Computed values

At the HSE06 on r²SCAN geometries level, an O atom (of a hydroxyl; neighbours Ga at 1.90 Å (which has 5 O), Zn at 2.10 Å (4 O), Zn at 2.13 Å (4 O); H at 0.993 Å; 0.99 Å from the defect) at interstitial H (charge +1; as a hydroxyl; nearest metals Ga at 2.3 Å, Zn at 2.4 Å, Zn at 2.5 Å, Zn at 2.5 Å and Ga at 2.9 Å) in amorphous InGaZnO4 of low density (5.53 g/cm³) (remark: such values missed their lab check; a learned potential made the glass) shows a C_Q (e²qQ/h) of ¹⁷O of -5.22 MHz and a quadrupolar asymmetry of 0.81.
At the PBEsol on HSE06 geometries level, Se on Si's site next to interstitial H in diamond cubic Si in Fd-3m (charge 0, spin 1/2, about C3v symmetry, nucleus: Se with 3 Si at 2.45 Å, part of the defect, 2.45 Å from the atom with the most spin) (remark: the cell is far too small for this state; the isotropic part lacks core polarization; in a test radical the isotropic part was over 25% off the all-electron value) shows a selenium-77 isotropic hfcc of 639 MHz and a uniaxial hyperfine parameter (A∥ − A_iso)/2 of selenium-77 of 11.7 MHz.
At the r²SCAN on r²SCAN+rVV10 geometries level, an N atom (in C12H33N4Zr; bonded to 2 C and Zr; one of 3 alike) of reacted Zr(NEtMe)4 (turned into C12H33N4Zr (with H from the slab, on O)) on amorphous Al2O3 surface with OH at an areal density of 7.2 nm⁻² (coverage 0.45 × 10¹⁴ cm⁻²) (remark: one small patch, and a learned potential made the glass; the surface is metastable, as it has a lower form; other products may be lower) shows a ground-state partial charge on N from Bader analysis of -1.30 e, a q_Bader(N) with the core hole (hole charge included) of -1.21 e, an adsorbate Bader electron gain in the core-hole state (overstates charge transfer) of 0.06 and a peak-to-peak variation of the initial-state nitrogen 1s shift among like atoms of 0.23 eV.
According to HISS, complex of one oxygen vacancy and 2 hydrogen atoms near the a-HfO2/a-Al2O3 interface (0.1 Å into the a-Al2O3 from interface 1) (remark: one site in one model; the defect moves or rebonds away from this site; a lower structure may be missing; a nearby site is lower; a lower state of another sort isn't counted; not checked against measurements) has an EB (positive = exothermic binding) from 2 atomic H, same charge +2 on both sides of the reaction of 3.29 eV.
According to HISS + one-dimensional multiphonon theory with HSE06 coupling, the magnesium-vacancy pair (MgGa–VGa) in monoclinic gallium oxide (Ga sites: CN = 4 to O, d_avg = 1.84 Å, and CN = 6 to O, d_avg = 2.00 Å, M = 2 μB (q = -2), 1 μB (q = -3), metastable at q = -3) (remark: the pair isn't bound at some charges; the host also self-traps holes; its two charges lie on unlike sites; from an extrapolated curve; other routes probably dominate; such values missed their lab check badly, and real capture can be far faster) has a hole capture cross section by direct multiphonon emission at room temperature for the defect in charge state -3 of 6.5e-20 cm².
According to HSE, the boron-phosphorus pair (BC–PC) in 4H-silicon carbide in P6_3mc, No. 186 (4H polytype, charge +1, spin 1/2, on the quasi-cubic site of C and the quasi-cubic site of C, about C1 symmetry, nucleus: Si with 4 C at 1.88 to 1.90 Å, 4.76 Å from the atom with the most spin) (remark: the isotropic part lacks core polarization) has a ²⁹Si a_iso of -6.02 MHz and an anisotropic ²⁹Si hyperfine constant b (A∥ = a + 2b) of -3.11 MHz.
According to HISS, an O dangling bond (backed by one Si) near the interface of SiO2 on Si(110) (5.7 Å into the amorphous SiO2 from interface 1, total charge 0, reaction: O-H + H′2 → O-H′ + HH′) (remark: one path at one site in one model; the same calculation in HSE06 missed its lab check) has an IS energy vs. isolated neutral passivated site + H2(g) of 0.06 eV, a transition-state energy ETS referenced to the isolated neutral passivated dangling bond and H2(g) of 3.06 eV and a final-state energy relative to the isolated neutral passivated site and gas-phase H2 of 0.06 eV.
At the r²SCAN+rVV10 level, polar orthorhombic (Pca21) Hf0.5Zr0.5O2 with Tm on 12.5% of the cation sites and compensating vacancies on 3.12% of the O sites (stress-free, Hf14Zr14Tm4O62 SQS supercell, one configuration) shows an effective coordination number (ECN) of O of 3.4 and an average length of bonds to O of 2.143 Å.
According to PBEsol on r²SCAN+rVV10 geometries, a shorted metal-ferroelectric-metal structure of Pca2_1 Hf0.5Zr0.5O2(001) with W(110) as top and bottom electrodes (thickness 8 cation planes, ordered alloy, bcc W electrodes strained onto the film, abrupt single-domain, P with respect to cubic fluorite, top interface with its first electrode layer replaced by Ti) (remark: not checked against measurements) has an areal energy difference ΔE/A (polarised up minus polarised down) of 0.75 J/m^2.
According to optB88-vdW on rev-vdW-DF2 geometries, an ordered monolayer of the carboxylic acid C8H8O2 (R-COOH → RCOO* + H*, R = benzyl, H* on a surface anion) on pristine (10-10) face of AlN (molecular coverage 4.32 nm⁻², 2 per periodic cell) (remark: this kind of calculation missed its lab check; such changes were mostly too negative) has a WF shift vs. uncoated substrate (flat-band vacuum-level step) of -0.78 eV.
According to r²SCAN ΔSCF, the carbon-yttrium pair (CO–YHf) in HfZrO4 (HZO) in Pc, No. 7 (polar orthorhombic phase, Hf and Zr in alternate (001) planes, charge -1, on the O site with 2 Hf at 2.12 to 2.24 Å and 2 Zr at 2.15 to 2.26 Å, atom: Y with 7 O at 2.22 to 2.98 Å and 1 C at 2.45 Å, part of the defect) (remark: such values missed their lab check, which had only other elements) has an Y 3d XPS chemical shift vs. Y on the Hf site (q = -1) of 0.13 eV, an initial-state Y 3d binding-energy shift with respect to the Y_Hf defect with charge -1 of 0.37 eV and a final-state relaxation contribution to the Y 3d BE shift (reference: Y on the Hf sublattice at charge -1) of -0.24 eV.
According to rev-vdW-DF2, an ordered monolayer of the carboxylic acid C7H6O2 (R-COOH → RCOO* + ½ H2, R = phenyl) on unmodified palladium (111) (remark: not checked against measurements; r2SCAN+rVV10's magnetism here may be an artefact; a small difference, which magnifies errors; at one density or more, without spin, though the layer may be magnetic) has a ΔE_rxn per additional molecule for a coverage change from 4.36 to 5.09 nm⁻² (exothermic if negative) of -0.9 eV.
According to r²SCAN, a Zn atom (bonded to 4 O; 2.76 Å from the defect) at interstitial H (charge +1; as a hydroxyl; nearest metals Zn at 2.3 Å, Zn at 2.4 Å, Zn at 2.8 Å, Zn at 2.8 Å and Zn at 2.8 Å) in a-In-Zn-O (cation ratio In:Zn = 1:5) (remark: such values missed their lab check; a learned potential made the glass) has a nuclear quadrupole coupling constant C_Q of ⁶⁷Zn of 24.0 MHz and a quadrupolar asymmetry of 0.42.
At the r²SCAN ΔSCF on HSE06 geometries level, a Hf atom (bonded to 6 O at 1.98 to 2.28 Å; 3.0 Å from the defect's centre; 1.7 Å into the amorphous HfO2 from the interface) at N on O's site with added H (charge +6; 1.2 Å into the amorphous In3GaZn2O8 from the interface) in a stack of amorphous HfO2 on amorphous In3GaZn2O8 (remark: atoms' shifts narrowly missed their lab check; one small model of the interface; includes a wider rearrangement of the stack; atoms move off their sites; the frozen core made Hf's shifts 21% too large in test molecules) shows a defect-induced shift in the Hf 4f binding energy of the same atom of 1.43 eV.
According to PBE0-D3(BJ) on r²SCAN+rVV10 geometries, the reaction Si-N + HCl → Si-Cl + H-N of one molecule with one Si-N bond in amorphous SiCN:H with a hydrogen content of 21 at.% (simulation cell Si46N32C26H28) (one site picked for a low product, d(Si–N) = 1.79 Å, CN(attacked Si) = 1 H + 3 N, CN(leaving N) = 3 Si, ∠Si–N–Si = 89° and 120° to this bond) (remark: the glass is a bond-switching model; this glass's gap and easiest reactions may be those of defects; the highest of 2 saddles) has a computed electronic gap of the cell at k = 0 in the transition state (TS) of 3.12 eV.
According to r²SCAN, an In atom (bonded to 6 O; 3.98 Å from the defect) at an O vacancy holding two H (charge +2; as one H on metal and a hydroxyl; the missing O was bonded to 2 In and 1 Ga; nearest metals Ga at 1.7 Å, In at 2.3 Å, In at 2.9 Å, In at 3.3 Å and Zn at 3.4 Å) in amorphous indium gallium zinc oxide with an atomic ratio of In:Ga:Zn = 3:1:1 (remark: such values missed their lab check, which had only other elements; a learned potential made the glass; includes a lasting rearrangement of the glass) has a ¹¹⁵In quadrupolar coupling constant C_Q of 177 MHz and a quadrupolar asymmetry of 0.34.
According to r²SCAN+rVV10 on rescaled r²SCAN geometries, chlorine trapped by the oxygen vacancy in RuO2 (ruthenium dioxide) in P4_2/mnm, No. 136 (3 Ru and 5 O around Cl, counting O vacancy formation relative to pure O, Cl supplied by HCl with loss of H2) (remark: not checked against measurements; run without spin, though r2SCAN would give the crystal moments) has a solution energy without ZPE correction of 3.67 eV and an E_sol incl. r2SCAN ZPE of 3.69 eV.
According to PBEsol on r²SCAN geometries, a magnesium substitutional on silicon (MgSi) in ZrSi2 (zirconium disilicide) in Cmcm, No. 63 (lowest-energy inequivalent site) (remark: not checked against measurements) has a Mg impurity formation energy, referenced to bulk Mg and bulk Si of 0.77 eV.
According to r²SCAN, an H atom (neighbours Ga at 1.55 Å (which has 3 O), Zn at 2.01 Å (4 O); nearest O at 2.41 and 2.74 Å) at an O vacancy holding one H (charge 0; as H on metal; the missing O was bonded to 2 Ga and 1 Zn; nearest metals Ga at 1.5 Å, Zn at 2.0 Å, In at 3.0 Å, Zn at 3.2 Å and Zn at 3.3 Å) in amorphous indium gallium zinc oxide with an atomic ratio of In:Ga:Zn = 1:1:2 (remark: a learned potential made the glass; this form is never the stable one in HSE06) has a spin-up minus spin-down s-electron count in the atomic PAW sphere of 0.004 electrons.
According to r²SCAN+rVV10, the ligand transfer F* + SiHCl(CH3)2 → H* + SiFCl(CH3)2, which hands H to a top Si atom (originally bonded to 3 O and 1 F) on α-cristobalite SiO2(101) with an F coverage of 4.9 nm⁻² (cell area 1.63 nm²) has a new H–Si bond length in the product of 1.46 Å.
According to r²SCAN ΔSCF on r²SCAN+rVV10 geometries, a Br atom (bonded to 3 Co of the surface; one of 3 alike) of reacted SiBr4 (split into BrSi (on Co) and 3 × Br (on Co)) on Co(0001) (clean surface) (coverage 1.19 × 10¹⁴ cm⁻²) (remark: not checked against measurements; other products may be lower) has a Br 3d5/2 BE shift (after adding the work function of the surface without adsorbates, reference: Br attached to Si in SiBr4 vapor) of -2.57 eV, a Br 3d5/2 BE shift, initial-state part (adsorbate-free surface WF added, reference: Br bonded to Si in gas-phase SiBr4) of 0.28 eV and an electronic relaxation part of the work-function-corrected bromine 3d5/2 XPS shift vs. Br attached to Si in SiBr4 vapour (Φ of the adsorbate-free surface added) of -2.85 eV.
According to r²SCAN+rVV10//rev-vdW-DF2, adsorbed NH2 on the mixed Ru/Si-terminated (110) surface of CsCl-type RuSi with a precoverage of 14.4 Si atoms per nm² (A = 0.97 nm²) (remark: the same calculation in rev-vdW-DF2 missed its lab check on clean surfaces; the surface itself rearranges) has a formation energy referenced to gas-phase NH3 and H2 of -0.60 eV and an E_ads − E_ads(clean surface), positive if weaker of -0.28 eV.
At the r²SCAN+rVV10//rev-vdW-DF2 level, Rh(CH2CHCH2)3 adsorbed on Rh(111) precovered with 3.8 NH per nm² (1.57 nm² cell) (remark: the same calculation in rev-vdW-DF2 missed its lab check on clean surfaces; it may split as it lands; the slab's lower magnetic state isn't used) shows an E_ads − E_ads(clean surface), positive if weaker of 0.73 eV.
According to r²SCAN on HSE06 geometries, the indium-manganese pair (InGa–MnGa) in GaN (gallium nitride) (charge 0, spin 2, about Cs symmetry, nucleus: N with 3 Ga at 1.94 Å and 1 Mn at 2.03 Å, 2.03 Å from the atom with the most spin) has a ¹⁴N nuclear quadrupole coupling constant of -1.17 MHz and a net unpaired spin inside the atomic Voronoi polyhedron of 0.080 electrons.
At the r²SCAN+rVV10 level, Y-doped m-ZrO2 (P21/c), 12.5 cat% Y, with 3.12% compensating O vacancies (on a (001) polar-phase template at -2% epitaxial strain, in its own energetically favored orientation, one Zr28Y4O62 quasirandom configuration) shows an average Bader charge of Y of 2.24 e, an average Bader charge of Zr of 2.67 e and an average Bader charge of O of -1.35 e.
According to r²SCAN, heavily iodine-doped SnO2 (P42/mnm) with 1.04% oxygen-site substitution (5.7×10²⁰ cm⁻³) (periodic neutral dopants, r2SCAN lattice of the undoped material, dopant site symmetry m, SOC not included) (remark: not checked against measurements; another form is close in energy, and other methods may prefer it) has a dopant scattering strength for electrons 1.07 eV from the band edge at scattering vector 0.57 Å⁻¹, as rms matrix element times cell volume of 85 eV Å³.
At the HSE level, a palladium substitutional on germanium (PdGe) in rutile germanium dioxide (charge -1, spin 1/2, about C2h symmetry, nucleus: Ge with 6 O at 1.86 to 1.92 Å, 3.43 Å from the atom with the most spin, mean of 2 alike) shows a germanium-73 quadrupole coupling constant (QCC) of 12.2 MHz, a η_EFG of 0.26, a net unpaired spin inside the atomic Voronoi polyhedron of 0.001 electrons and a site-projected net spin of s character (PAW sphere) of 0.001 electrons.
At the r²SCAN level, an O atom (bonded to 2 In and 2 Ga at 1.85 to 2.31 Å) in a-In-Ga-O (cation ratio In:Ga = 1:1) (quenched sample no. 8, free of defects) (remark: such values missed their lab check; a learned potential made the glass) shows a C_Q (e²qQ/h) of ¹⁷O of -1.65 MHz and a quadrupolar asymmetry of 0.14.
At the LAK ΔSCF on r²SCAN geometries level, a Ga atom (neighbours O at 1.83, 1.87, 1.89 and 1.93 Å; nearest metal Zn at 2.76 Å) in a-Ga-Zn-O (cation ratio Ga:Zn = 1:2) (quenched sample no. 7, free of defects) (remark: not checked against measurements; a learned potential made the glass) shows a Ga 2p binding energy relative to the average for gallium in the defect-free film of 0.42 eV.
According to r²SCAN, an O atom (bonded to 1 In and 2 Ga at 1.83 to 2.16 Å) in a-In-Ga-O (cation ratio In:Ga = 1:2) (quenched sample no. 8, free of defects) (remark: such values missed their lab check; a learned potential made the glass) has a C_Q (e²qQ/h) of ¹⁷O of 5.11 MHz and a quadrupolar asymmetry of 0.14.
At the transition-state theory on RPBE with PBEsol's prefactor level, an isolated Mg atom adsorbed at the B-type ledge of Pt(111) (triangular microfacet geometry) (remark: the same calculation in r2SCAN+rVV10 missed its lab check on barriers; the program warned about an electronic state) shows a single-path hop rate of a step-attached adatom along the step foot at 25 °C of 6.4e+08 s⁻¹, a single-path hop rate of a step-attached adatom along the step foot at 100 °C of 3.4e+09 s⁻¹, a single-path hop rate of a step-attached adatom along the step foot at 250 °C of 2.2e+10 s⁻¹ and a single-path hop rate of a step-attached adatom along the step foot at 400 °C of 6.2e+10 s⁻¹.
According to HSE06 ΔSCF, an O atom (bonded to 3 Al at 1.73 to 1.90 Å; 2.2 Å from the defect's centre; 2.4 Å into the amorphous Al2O3 from the interface) at an O vacancy (charge 0; 1.9 Å into the amorphous Al2O3 from the interface) in a stack of a-Al2O3 on bixbyite-type In2O3(001) (remark: atoms' shifts narrowly missed their lab check; one small model of the interface) has a defect-induced shift in the O 1s binding energy of the same atom of -0.19 eV.